Calculations on tetragonal AgSn2Bi3 (P4/mmm, No. 123) with r²SCAN+rVV10 yield a calculated band gap of 0.0 eV. With DFT-r2SCAN, we obtain for ZrTaN3 (P1) a net magnetic moment μ of 0.0 μB per atom.